First-principles data

PBEsol ΔSCF on r2SCAN+rVV10 geometries gives a surface Hf atom (bonded to 7 O, and to Cl of the adsorbate; 3.6 Å below the adsorbate-free surface's top heavy atom) beside intact adsorbed WCl6 on non-crystalline HfO₂ carrying 6.7 OH per nm² of surface (surface coverage 0.84 nm⁻²) (remark: its lab check passed, but had no case like this; one small patch, and a learned potential made the glass; its calibration, in a metal, may not carry over; at best metastable, as a reacted form is lower; a bond of the surface opens; less sure for a transition metal in a compound) a Hf 4f7/2 BE (vs. E_vac of the adsorbate-free surface, one-point calibration to experiment) of 20.56 eV.

GGA-PBEsol gives the band of the N-H stretch of hydrogen-bonded NH bonded to two Si (the lower in wavenumber of 2 such; one mode per cell) at the reacting site after the step N-H* + SiHCl3 → N-SiHCl2* + HCl on β-phase Si₃N₄ (0001) surface with areal densities of 6.0 NH₂/nm² and 6.0 NH/nm² (computational cell 1.5 nm² in area) (remark: such values missed their lab check in r2SCAN+rVV10; the product may have lower forms) a vibrational frequency in the harmonic approximation of 2958 1/cm.

optB88-vdW//rev-vdW-DF2 gives the elementary step OH* → H* + O* on the Si-terminated Mo₃Si(110) surface bearing 17.7 pre-adsorbed Si per nm² (slab area 1.35 × 10⁻¹⁴ cm² per cell) (remark: the same calculation in rev-vdW-DF2 missed its lab check on clean surfaces' barriers; the search may have missed a lower arrangement of the layer; the barrier may be too low, as DFT didn't follow the whole path) a reaction barrier measured from the adsorbed reactant of 0.82 eV and an E_TS(covered) − E_TS(clean), both relative to the gas phase of -0.54 eV.

G0W0@ωB97X-D3(BJ)//ωB97X-D3(BJ) gives gaseous InMe2(OSiH3) (name: dimethyl(siloxo)indium) (remark: not checked against measurements) an electron binding energy of occupied level 8, numbered downward from the highest with degenerate levels taken together of 14.5 eV, an electron binding energy of occupied level 9, numbered downward from the highest with degenerate levels taken together of 17.2 eV, an electron binding energy of occupied level 10, numbered downward from the highest with degenerate levels taken together of 22.0 eV, an electron binding energy of occupied level 11, numbered downward from the highest with degenerate levels taken together of 22.0 eV, an electron binding energy of occupied level 12, numbered downward from the highest with degenerate levels taken together of 24.4 eV and an electron binding energy of occupied level 13, numbered downward from the highest with degenerate levels taken together of 24.8 eV.

PBEsol ΔSCF on r2SCAN+rVV10 geometries predicts that a C atom (in C4H13N2OTi; bonded to 3 H and N; one of 4 alike) of the adsorbed product of the step O-Ti(NMe2)3* + OH → O-Ti(NMe2)2(OH)* + NMe2 (earlier: Ti(NMe2)4 binds at O-H and loses NMe2 as HNMe2) on hydroxyl-covered anatase TiO₂(001) with a terminal OH density of 4.7 × 10¹⁴ cm⁻² (surface coverage 0.78 nm⁻²) (remark: not checked against measurements; the real surface's full reconstruction is left out; the product may have lower forms) has a ΔBE(C 1s) referenced to C with 3 H neighbors and one N neighbor in gaseous Ti(NMe2)4, 8-atom average of -0.34 eV.

HSE predicts that the hydrogen-beryllium pair (Hᵢ–Be_Ga) in monoclinic Ga₂O₃ (charge +1, spin 1/2, on the Ga site with 4 O at a mean 1.84 Å, about C1 symmetry, nucleus: Ga with 4 O at 1.81 to 1.93 Å, 1.93 Å from the atom with the most spin) (remark: the isotropic part lacks core polarization) has a gallium-69 hyperfine parameter along the principal axis of weakest coupling of -64.2 MHz, a gallium-69 hyperfine parameter along the principal axis of second-strongest coupling of -66.3 MHz and a largest-magnitude principal value of the ⁶⁹Ga hyperfine tensor of -68.7 MHz.

HSE06 on r2SCAN geometries predicts that a Ga atom (bonded to 4 O; 3.74 Å from the defect) at an O vacancy (charge 0; the missing O was bonded to 1 In, 1 Ga and 1 Zn; nearest metals Ga at 1.6 Å, Zn at 1.6 Å, In at 1.9 Å, Ga at 3.5 Å and Ga at 3.6 Å) in amorphous InGaZnO₄ generated with a cooling rate of 3 K/ps (remark: such values missed their lab check; a learned potential made the glass) has a ⁷¹Ga NMR quadrupolar coupling parameter C_Q of -26.6 MHz.

r2SCAN-D4/SMD//B3LYP-D4 gives the cleavage of the Zr–O bond by aqueous HF₂⁻ in the Zr(OH)₃-OZr(OH)₃ cluster model of ZrO₂ (6 additional explicit waters, etchant concentration 1 mol L⁻¹, via initial coordination of the entering ligand to the metal, not the lowest route located) (remark: this method missed its lab check; the metal has fewer neighbors than in many solids, so may react far more easily than its film; the metal may hold too few waters; ωB97M-V's barriers on metals are below measured ones; forms with a further bridge, which can be much lower, were left out) a Gibbs free energy of activation ΔG‡ at 25 °C for the greatest climb from the reactants or any previously reached minimum of 51.9 kJ mol⁻¹.